DFT results

crystal & space group & case & theory & result \\
\hline
Sr3Cr2O6 & I4/mmm & - & r2SCAN+U & volume 13.7 Å³ per atom \\
C$_{18}$H$_{26}$ & P-1 & - & r2SCAN+rVV10 & electron occupation of the 2p subshell per carbon atom 3.2; occupied C 2p band centre relative to the VBM -5.51 eV; electron occupation of the 1s subshell per hydrogen atom 0.7; occupied H 1s band centre relative to the VBM -5.67 eV \\
Ba$_{2}$HTeF & I-4m2 & - & r2SCAN+rVV10 & H quadrupolar coupling constant C$_{Q}$ (absolute value) 0.0014 MHz; highest ν$_{NQR}$(H) 0.0011 MHz; Te-site V$_{zz}$ 4.21 ×10²¹ V/m²; EFG asymmetry (Te) 0.00; F-site V$_{zz}$ 0.147 ×10²¹ V/m²; EFG asymmetry (F) 0.00 \\
Cs$_{4}$Sn$_{2}$Te$_{7}$ & C2/c & - & r2SCAN+rVV10 & computed minimum direct band gap 1.51 eV; bandgap calculated with spin–orbit coupling (SOC) 1.37 eV \\
Ca$_{2}$Pd$_{4}$GeSb$_{3}$ & P-4m2 & Mössbauer hyperfine parameters of 121Sb & r²SCAN & ⟨δ⟩ relative to InSb 1.15 mm/s \\
BaNiGa$_{3}$ & I4mm & - & r²SCAN & imaginary dielectric function ε$_{2}$ (interband only) at 0.5 eV 54; imaginary dielectric function ε$_{2}$ (interband only) at 0.75 eV 40; imaginary dielectric function ε$_{2}$ (interband only) at 1 eV 42; imaginary dielectric function ε$_{2}$ (interband only) at 1.25 eV 29; imaginary dielectric function ε$_{2}$ (interband only) at 1.5 eV 25; imaginary dielectric function ε$_{2}$ (interband only) at 2 eV 13 \\
LiBa2OsO6 & Fm-3m & - & r²SCAN & Fermi-level DOS projected onto Ba 5d orbitals (per eV per Ba atom) 0.094; Fermi-level DOS projected onto Os 5d orbitals (per eV per Os atom) 1.63; Fermi-level DOS projected onto O 2p orbitals (per eV per O atom) 0.29 \\
C$_{18}$H$_{13}$NO$_{2}$ & P-1 & - & r2SCAN+rVV10 shifted to the HSE06 gap & refractive index at 589 nm for light polarized at 13° to a 1.75; refractive index for 589 nm light polarised at an angle of 40° to the b-axis 1.90; n (λ = 589 nm, E at 34° to c) 2.56 \\
Sr$_{2}$AgGa & P2$_{1}$/m & - & r²SCAN & spectral position of the reflectivity minimum 450 nm; R at the reflectance dip 40 % \\
Pb3O(OH)2I2 & C2/m & - & r²SCAN & energy above the ground-state hull 15 meV per atom; E$_{coh}$ per atom 3.50 eV atom⁻¹; mass per unit volume 6.32 g/cm³; ΔE$_{f}$ with SOC -0.994 eV atom⁻¹ \\
CsTlSiSeS2 & C2/m & - & r2SCAN+rVV10 & electron occupation of the 4p subshell per selenium atom 4.7; occupied Se 4p band centre relative to the VBM -1.51 eV; electron occupation of the 3p subshell per sulfur atom 4.7; occupied S 3p band centre relative to the VBM -2.38 eV \\
copper selenate & C222$_{1}$ & - & r2SCAN+U & Cu-site V$_{zz}$ -19.7 ×10²¹ V/m²; EFG asymmetry (Cu) 0.10; Cu quadrupolar coupling constant C$_{Q}$ (absolute value) 105 MHz; highest ν$_{NQR}$(Cu) 52.4 MHz; Se-site V$_{zz}$ -1.25 ×10²¹ V/m²; EFG asymmetry (Se) 0.04 \\
TlSr2Al2F11 & I4/mmm & - & r2SCAN shifted to the HSE06 gap & long-wavelength refractive index 1.50; high-frequency relative permittivity 2.25; refractive index n (λ = 589 nm) 1.51; long-wavelength birefringence 0.002; birefringence value (Δn) at λ = 589 nm 0.003; Abbe's number 66 \\
CaHfTiPt$_{2}$ & I-4m2 & - & r²SCAN & imaginary dielectric function ε$_{2}$ (interband only) at 0.5 eV 53; imaginary dielectric function ε$_{2}$ (interband only) at 0.75 eV 44; imaginary dielectric function ε$_{2}$ (interband only) at 1 eV 26; imaginary dielectric function ε$_{2}$ (interband only) at 1.25 eV 22; imaginary dielectric function ε$_{2}$ (interband only) at 1.5 eV 16; imaginary dielectric function ε$_{2}$ (interband only) at 2 eV 13 \\
Ca$_{3}$Si$_{8}$P$_{14}$ & P2$_{1}$/c & - & r²SCAN & electron occupation of the 3p subshell per silicon atom 2.5; electron occupation of the 3p subshell per phosphorus atom 3.8; occupied P 3p band centre relative to the VBM -3.39 eV \\
BaAc2NpN5 & Immm & - & r²SCAN & electron band mass 7.50 m₀ \\
Ti$_{2}$Te & Cmcm & - & r²SCAN & DOS at E$_{F}$ with SOC 0.60 per eV per atom \\
CsTi$_{2}$OTe$_{2}$ & P4/mmm & - & r2SCAN+rVV10 & volume 25.1 Å³ per atom \\
Cr3RhIr2 & Imma & - & r²SCAN & average Bader volume per Cr atom 9.8 Å3; average Bader volume per Rh atom 16.3 Å3; average Bader volume per Ir atom 18.0 Å3 \\
Zr$_{6}$NiAs$_{2}$ & P-62m & - & r²SCAN & electron occupation of the 4d subshell per zirconium atom 3.1; band center ε_4d − E$_{F}$ of occupied Zr states -1.74 eV; electron occupation of the 3d subshell per nickel atom 8.7; band center ε_3d − E$_{F}$ of occupied Ni states -2.65 eV; electron occupation of the 4s subshell per arsenic atom 1.5; band center ε_4s − E$_{F}$ of occupied As states -11.62 eV \\
Y$_{6}$Zn$_{5}$Al & Cmmm & - & r²SCAN & volume 22.8 Å³ per atom \\
Li$_{2}$Ag$_{2}$TiS$_{4}$ & I-42m & - & r2SCAN shifted to the HSE06 gap & long-wavelength refractive index 2.32; high-frequency relative permittivity 5.40; refractive index n (λ = 589 nm) 2.49; long-wavelength birefringence 0.095; birefringence value (Δn) at λ = 589 nm 0.106; direct absorption edge (α = 1 μm⁻¹) 2.88 eV \\
LaAuSb & Cm & - & HSE & computed energy gap 0.00 eV \\
C14H10BrN3O3S & P-1 & - & r2SCAN + spin-orbit coupling & spin-orbit-induced spin splitting in the valence band 0.00 meV; coefficient α of the SOC-induced valence-band spin splitting 0.00 eV Å; spin-splitting energy ΔE (CB) 0.00 meV; spin-splitting coefficient α$_{CB}$ 0.00 eV Å \\
Li4TiF7 & Imm2 & - & HSE & size of the largest magnetic moment inside any titanium atomic sphere 0.74 μ_B \\
MgGa6 & P4/nbm & - & r²SCAN & 450 nm reflectance 79 %; 550 nm reflectance 79 %; 633 nm reflectance 76 %; 650 nm reflectance 76 % \\
Sr$_{6}$Ag$_{2}$NS & P2$_{1}$/c & - & r2SCAN+rVV10 & computed energy gap 0.00 eV \\
RhBrCl$_{2}$ & C2/m & - & r2SCAN+rVV10 & electron band mass 1.80 m₀ \\
YCl3 & C2/m & - & r2SCAN+rVV10 & elastic modulus c$_{46}$ -1.0 GPa \\
Ti$_{4}$Nb$_{3}$Sn & P4/mmm & - & r²SCAN & total magnetic moment per atom 0.00 Bohr magnetons per atom \\
Ni2CrTe3 & P21/m & - & r2SCAN+rVV10 & minimum Ni–Te interatomic distance 2.48 Å; minimum Cr–Te interatomic distance 2.65 Å \\
Sc$_{2}$RhGa$_{3}$ & P6$_{3}$/mmc & - & r²SCAN & avg. Im ε$_{inter}$ for λ from 800 to 2500 nm 38 \\